Simulation summary

| Crystal | Symmetry | Method | Minimum first-shell distance around Br [Å] | First-shell Br bond distance (max.) [Å] |
|---|---|---|---|---|
| C10H10Br6IN2P | C2/m, #12 | HSE06+D3 | 2.340 | 2.345 |
| C13H11Br2N2Sb | Cm, #8 | r2SCAN | 2.729 | 3.023 |
| Br3Se | Cm, #8 | HSE06+D3 | 2.362 | 2.733 |
| BrCl3W | C2/m, #12 | r²SCAN+D3(BJ) | 2.658 | 2.658 |